First-principles data

a-InZnO (In:Zn = 2:1), In atom (neighbours O at 2.12, 2.12, 2.16, 2.17, 2.18 and 2.26 Å; nearest metal In at 3.10 Å), sample 4, generated by quenching, no defect introduced | LAK ΔSCF on r2SCAN geometries (remark: not checked against measurements; a learned potential made the glass) | core-level In 3d binding-energy shift (relative to its element's mean in the defect-free film): -0.33 eV